Formula; Symmetry; Method; Result
monoclinic Cs2ScInTe4; C2; r2SCAN+D3(BJ)-ATM; formation enthalpy -1.16 eV per atom
hexagonal KGeP; P63mc; MS2; cell volume per atom 25.1 Å^3/atom
Mg2Zr3In3; C222; PBEsol; formation enthalpy -0.12 eV per atom
monoclinic Ba2Bi2O2Te2S; C2/m; r2SCAN; formation enthalpy -1.63 eV per atom